Computed values

compound, space group, system, method, remark, result
CrO₃, Ama2, "biaxial ε_∥ = -1.2%, (001) plane", r2SCAN+rVV10, -, strain energy per atom 0.848 meV/atom; avg. in-plane stress (+ = tension) -0.878 GPa
Si₄Ge₃C, P-43m, under uniaxial strain of +1% in the [111] direction, SevenNet-0 (machine-learned potential), -, "strain energy per atom 0.520 meV/atom; uniaxial stress (+ tensile, − compressive) 0.920 GPa"
Ti5Nb, Pmmm, +1.2% biaxial strain in the (010) plane, optB88-vdW, doubtful, strain energy per atom 1.124 meV/atom
Ag12Sn3Sb, Pmm2, "+1.5% uniaxial strain along [100], other dimensions held", PET-OMat-S (machine-learned potential), -, "strain energy per atom 1.311 meV/atom; uniaxial stress (+ tensile, − compressive) 1.385 GPa"
Al₂CuIr, P6₃mc, under uniaxial strain of -2.4% in the [1-100] direction, SevenNet-0 (machine-learned potential), -, "strain energy per atom 2.613 meV/atom; uniaxial stress (+ tensile, − compressive) -2.457 GPa"
Al₅In₂AsSb₄P₂, Cm, "[100] axis strained by +1%, remaining dimensions unchanged", MACE-MPA-0 (machine-learned potential), -, "strain energy per atom 0.727 meV/atom; uniaxial stress (+ tensile, − compressive) 0.850 GPa"
hcp Pd, P6₃/mmc, "biaxial ε_∥ = -2%, (10-10) plane", PET-OMAD-S (machine-learned potential), -, strain energy per atom 6.554 meV/atom; avg. in-plane stress (+ = tension) -3.706 GPa
CrFeO3, R3c, +1% biaxial strain in the (0001) plane, rigid-ion Morse (force field), -, strain energy per atom 2.391 meV/atom; avg. in-plane stress (+ = tension) 3.938 GPa
BaB2S4, Cc, "+2.4% biaxial strain in the (100) plane, other dimensions held", PBEsol+D3, -, strain energy per atom 7.824 meV/atom; avg. in-plane stress (+ = tension) 2.405 GPa
MoSe₂, -, "nanosheet, +1.5% equibiaxial in-plane strain", GFN1-xTB (tight binding), -, strain energy per atom 4.417 meV/atom; average in-plane stress (tensile positive) 1.385 N/m
W₃Se₅S, -, "nanosheet, +1% equibiaxial in-plane strain", PET-OMat-S (machine-learned potential), -, strain energy per atom 2.753 meV/atom; average in-plane stress (tensile positive) 1.375 N/m
high tridymite (SiO₂), -, "biaxial ε_∥ = +0.8%, (10-10) plane", BKS (force field), -, strain energy per atom 1.650 meV/atom; avg. in-plane stress (+ = tension) 1.945 GPa